{"compound": "Sn3SSeTe", "space_group": "P3m1", "system": "(11-20) surface, 6.4 Å film", "method": "HSE06", "electron affinity (EA) [eV]": 3.87}
{"compound": "WSeTe", "system": "P substituting for Se in a sheet, 1 in 12", "method": "r2SCAN", "remark": "doubtful", "electron affinity (EA) [eV]": 5.03}
{"compound": "GeSb2Se4", "space_group": "R3m", "system": "free-standing 2D crystal, 1-layer slab", "method": "HSE06", "remark": "doubtful", "electron affinity (EA) [eV]": 4.67}
{"compound": "ZnMgO2", "space_group": "R-3m", "system": "(11-20) facet, film 7.5 angstroms in thickness", "method": "PBEsol", "electron affinity (EA) [eV]": 3.81}